An ordered alloy with gallium at a site fraction x = 1/2 on the aluminum sublattice of AlN in P6_3mc (wurtzite structure, neutral AlGaN2 cell of symmetry P3m1, Ga fills whole (0001) planes) was studied in r2SCAN (remark: good to about 1 Å³), where its (V_alloy − V_host) per Ga atom equals 2.1 Å^3.